compound & case & functional & remark & result \\
\hline
Si-I & gold–tin complex (AuSi–SnSi), charge +1, spin 1, about C3v symmetry, nucleus: Si with 4 Si at 2.35 to 2.36 Å, 7.72 Å from the atom with the most spin, mean of 6 alike & PBEsol on HSE06 geometries & the ground state is unsure; the isotropic part lacks core polarization & isotropic part of the ²⁹Si hyperfine tensor -2.70 MHz; ²⁹Si anisotropic HFCC A_aniso (A∥ = A_iso + 2A_aniso) -1.07 MHz \\
C replacing Ga near the interface between an Al₂O₃ overlayer and GaN(0001) & 3.3 Å into the GaN from interface 1, the Ga face, (0001), of GaN against Al2O3 & HSE06 & one site in one model; a metastable level; includes a wider rearrangement of the stack; involves a charge at which the stack's own anions bond to each other; an unsure charge correction; this method missed its lab check & (+3/+2) charge transition level above the VBM of GaN 2.50 eV \\